| crystal | space group | method | result |
|---|---|---|---|
| lithium barium oxide (Li2Ba2O3) | I4/mmm | r2SCAN | net spin moment 0.00 Bohr magnetons per atom |
| copper zinc oxide (CuZnO2) | Pna21 | r²SCAN+U | cell volume per atom 11.4 Å³ per atom |
| BaMo3O10 | P21/c | HSE06 | formation energy -2.16 eV per atom |
| nickel iron chloride (NiFe2Cl6) | C2 | r²SCAN+U+rVV10 | maximum local magnetic moment 3.60 Bohr magnetons; saturation magnetisation μ_0M_s 0.00 T; energy of the lowest non-ferromagnetic order relative to the ferromagnetic state -1 meV per magnetic atom |
| cadmium indium bismuth telluride (CdInBiTe) | Cmmm | r²SCAN+rVV10 | net spin moment 0.00 Bohr magnetons per atom |
| BaNi2Al intermetallic | Cmme | the learned potential PET-OMat, at its own relaxed structure and not DFT's | equilibrium volume predicted by a machine-learned interatomic potential 25.27 Å³ per atom; formation energy ΔEf with structures relaxed and evaluated by a machine-learned interatomic potential -0.343 eV per atom; MLIP energy above competing phases (MLIP-relaxed structures) 50 meV atom⁻¹ |
| aluminum hafnium vanadium oxide (AlHfVO6) | P2/c | r2SCAN | theoretical energy band gap 1.31 eV |
| tantalum vanadium carbide (TaV2C2) | R-3m | r2SCAN | formation energy -0.59 eV per atom |
| Cu3VS3 | P2 | r²SCAN+rVV10 | net spin moment 0.01 Bohr magnetons per atom |
| manganese scandium oxide (MnSc2O4) | Fd-3m | r²SCAN+U | bulk elastic modulus 157 GPa |
| Sb2 Se7 V1 | P-1 | r²SCAN+rVV10 | formation energy -0.32 eV per atom |
| L10 NiPd(100) | P4/mmm | PBEsol | surface energy per unit area 2.20 J m⁻² |